Y2CuSe (Cmcm), (100) surface, 7.7 Å film by hybrid DFT (HSE06) → electronic density of states near the Fermi level (within about 0.2 eV) 0.638 states/eV per atom
hexagonal tungsten molybdenum chromium nitride (WMo2CrN4) (P-6m2), neutral vacancy on the molybdenum sublattice, 32-atom cell by DFT (PBEsol) → electronic density of states near the Fermi level (within about 0.4 eV) 0.508 states/eV per atom
Si6Ge5Sn (P-4m2), neutral H interstitial, 24-atom cell by r2SCAN+rVV10 → calculated E_LUMO − E_HOMO 0.000 eV
orthorhombic LaTiO3 (Pnma) by PBEsol+DMFT → maximum PM-phase persistent d-shell moment 0.428 Bohr magnetons, largest instantaneous d-shell magnetic moment 1.349 Bohr magnetons
orthorhombic intermetallic Pd5CuSn2 (Pbam), neutral vacancy on the tin sublattice, 32-atom cell by DFT (LDA) → electronic density of states near the Fermi level (within about 0.4 eV) 0.281 states/eV per atom
orthorhombic YAlO3, mercury dopant on an aluminum site, 1 in 8 by BEEF-vdW → net spin magnetic moment per cell 1 Bohr magnetons, maximum local spin moment 0.228 Bohr magnetons
rhombohedral Cd3 Mg2 S4 Se1 (11-20) surface (R3m), 8.2 Å film by hybrid DFT (HSE06) → calculated direct band gap 2.970 eV
monoclinic barium tungsten nitride (BaWN3) (C2/m), (0 0 1) facet, 12.4 Å film by PET-OMat-S (machine-learned potential) → surface energy γ 1.00 J m⁻²
hexagonal titanium palladium germanide (TiPdGe) (P-6m2), (11-20) facet, 10.6 Å film by hybrid DFT (HSE06) → electronic density of states near the Fermi level (within about 0.2 eV) 0.204 states/eV per atom
Ti4Co5Ir3 (Pm) by hybrid DFT (HSE06) (remark: doubtful: it relaxed to a cell whose proportions differ from the given one's by over 8%) → formation energy from the elements -0.28 eV atom⁻¹
tetragonal radium zirconium oxide (Ra2ZrO4) (I4/mmm), (0 0 1) facet, 13.8 Å film by DFT (PBEsol) → CBM depth below vacuum 0.87 eV
cubic iron germanide (Fe13Ge3) (Pm-3m), scandium dopant on an iron site (site 1 of 4), 1 in 26 by rMS-RPBEl → electronic density of states near the Fermi level (within about 0.4 eV) 0.737 states/eV per atom, DOS spin polarization near E_F -33.24 %, net spin magnetic moment per cell 58.87 Bohr magnetons, maximum local spin moment 2.700 Bohr magnetons
orthorhombic magnesium zinc oxide (MgZn2O3) (Pmn21), neutral antisite magnesium on the zinc sublattice (site 2 of 2), 48-atom cell, from the pure elements by optB86b-vdW (remark: doubtful: it includes the strain energy of another functional's geometry) → formation energy E_f -2.51 eV
Au6AgIn2Sb (Cm), Pb substituting for In (10-fold site), 1 in 6 by hybrid DFT (HSE06) (remark: doubtful: it includes the strain energy of another functional's geometry) → substitution energy 0.60 eV
orthorhombic intermetallic PdAu3In (0 1 0) surface (Cmcm), 10.7 Å film by hybrid DFT (HSE06) → electronic density of states near the Fermi level (within about 0.2 eV) 0.339 states/eV per atom
NaTmS2O8 (P21/m), (010) surface, 6.9 Å film by DFT (PBEsol) → surface energy γ 0.31 J m⁻²
orthorhombic niobium molybdenum tin sulfide (NbMoSn2S8) (Pmm2), neutral antisite niobium on the tin sublattice (site 2 of 2), 24-atom cell, from the pure elements by LAK (remark: doubtful: it includes the strain energy of another functional's geometry) → formation energy E_f -3.24 eV
tetragonal Mg4 Mn1 S1 Te4 (1 0 0) surface (I-4), 4.9 Å film by PBEsol+DMFT → calculated energy band gap 1.71 eV
orthorhombic strontium magnesium germanide (SrMgGe) (Pnma), (1 0 0) facet, 11.6 Å film by DFT (r2SCAN) → surface energy γ 1.14 J m⁻²
tetragonal intermetallic V2Co2Zn (1 0 1) surface (P4/mbm), 9.9 Å film by hybrid DFT (HSE06) → electronic density of states near the Fermi level (within about 0.2 eV) 0.459 states/eV per atom
triclinic intermetallic AgCu3In (0 0 1) surface (P-1), 12.1 Å film by DFT (PBEsol) → electronic density of states near the Fermi level (within about 0.2 eV) 0.381 states/eV per atom
BaTaRuAs2 (I-4m2), Ga substituting for As, 1 in 10 by DFT (r2SCAN) → unit-cell parameter a 3.968 Å, c 14.21 Å, mean distance between the dopant and its 4 nearest neighbours 2.600 Å, relative change in volume per atom -0.043 %
Bi1 S1 Sb1 Te2, two-dimensional (2D) nanosheet by HSEsol → CBM depth below vacuum 4.47 eV
PtNi5Al6 (P4/mmm), neutral Ni-on-Pt antisite, 48-atom cell, from the pure elements by DFT (PBEsol) → formation energy E_f 0.50 eV